{"formula": "Zr5CN4", "sg": "R-3m", "xc": "DFT (r2SCAN)", "volume per atom [Å³/atom]": 12.3}